DFT results

crystal  space group  case  theory  result
tetragonal Al4 Cu1 Rh1  I422  -  r2SCAN  electronic DOS in a window of about ±0.4 eV centered on the Fermi energy 0.384 states/eV per atom
rhombohedral Ge1 Sb2 Te4  R3m  substitutional silver impurity at the germanium site, 1 in 4  rev-vdW-DF2  lattice parameter a 4.266 angstrom; c-axis lattice parameter 40.88 angstrom; avg. dopant–NN distance (3 neighbors) 2.852 angstrom; relative change in mean atomic volume -1.542 %
monoclinic C2 Hf3 N1  C2/m  -  PBEsol  separation of the closest pair of atoms 2.266 angstrom
monoclinic Al7 As2 In1 P3 Sb3  Pm  -  PBEsol  average volume per atom 25 Å³ per atom